When an extra Li atom in borosilicate glass with four B to 15 Si (charge +1, mean over cells) is calculated with DFT-r2SCAN (remark: the glass is a bond-switching model), the atoms-in-molecules charge of Li at the migration TS is 0.92 e, the total spin magnetic moment at the top of the migration barrier is 0 μB, the distance from Li to its nearest atom at the transition state of migration is 1.92 Å and the strain energy of the glass at the transition state of migration is 0.63 eV.

We ran HSE06 ΔSCF on r2SCAN+rVV10 geometries on an Al atom (bonded to 3 Cl, and to Cl of the surface) of intact adsorbed AlCl3 on Si(100)-(2×1), with one Cl on each dimer atom (coverage 0.85 per nm²) (remark: not checked against measurements) and found that its Al 2p3/2 chemical shift referenced to the aluminum atom bonded to 3 Cl in the free AlCl3 molecule is -2.24 eV.

We ran PBE0-D3(BJ)/SMD//B3LYP-D4 with no outer waters on the aqueous conversion of [Zn(C3H6NO2)(H2O)4]⁺ (octahedral, singlet, ligand bound by 1 amine N and 1 carboxyl O) to [Zn(C3H6NO2)(H2O)3]⁺ (trigonal bipyramidal, singlet, ligand bound by 1 amine N and 1 carboxyl O) (balanced by liquid water; ligand, in any protonation state: β-alaninate) (remark: not checked against measurements) and found that its standard Gibbs energy change (ΔG°, 25 °C) is 3.4 kJ mol⁻¹.

We ran PBE0-D3(BJ) on r2SCAN+rVV10 geometries on the reaction C=C + HF → C(F)-CH of one molecule with one C=C bond in hydrogenated amorphous carbon (a-C:H) with 36% H (modelled as C96H54) (at one 1.34 Å bond picked for a low transition state, with the attacked C bonded to 3 C, and the double bond's other C to 1 H and 2 C at angles of 116° and 128° to the bond) (remark: barely checked against measurements; the glass is a bond-switching model; probably about 0.2 eV too low, to judge by coupled cluster on molecules) and found that its barrier height ΔE‡ relative to the infinitely separated molecule and glass is 0.81 eV and its reaction barrier measured from the molecule's most stable state beside the bond is 1.12 eV.

When conversion of the ring species cyclo[CH2CH2CH2CH2CH]* to cyclo[CH2CH2CH2CHCH]* with release of H* onto Ir(111) is calculated with harmonic transition-state theory on RPBE//rev-vdW-DF2, the log10 of the rate constant of the forward reaction in s⁻¹ at 200 °C is 9.6, the log10 of the rate constant of the forward reaction in s⁻¹ at 300 °C is 10.2, the log10 of the rate constant of the forward reaction in s⁻¹ at 400 °C is 10.7 and the log10 of the reverse rate coefficient in s⁻¹ per surface site at 300 °C, for unit coverages of the reacting species is 7.0.

We ran r2SCAN+rVV10//rev-vdW-DF2 on cyclopentadienyl formation on Ru(10-15) via cyclo[CH(O)CHCHCHCH]* → C5H5* + O* (remark: the same calculation in rev-vdW-DF2 missed its lab check) and found that its ETS − EIS, with the adsorbed reactant as initial state is 0.15 eV.

We ran DFT-r2SCAN on an O atom (bonded to 2 Ga and 1 Zn; 2.71 Å from the defect) at an O vacancy holding two H (charge +2; as one H on metal and a hydroxyl; the missing O was bonded to 2 Ga and 1 Zn; nearest metals Ga at 1.7 Å, Zn at 1.9 Å, Ga at 2.5 Å, Ga at 3.1 Å and In at 3.5 Å) in a-In–Ga–Zn–O with cation ratio In:Ga:Zn = 1:3:2 (remark: such values missed their lab check; a learned potential made the glass) and found that its C_Q(¹⁷O) is 4.79 MHz and its electric field gradient asymmetry parameter is 0.62.

When the reaction MoCp(CO)2(NO)* → Mo(cyclo[CCHCHCHCH])(CO)2(NO)* + H* on Mo(110) is calculated with harmonic transition-state theory on RPBE//rev-vdW-DF2 (remark: a ligand is bound by another atom than usual; it probably has a faster way to split), the log10 of the reverse rate coefficient in s⁻¹ per surface site at 300 °C, for unit coverages of the reacting species is -4.7.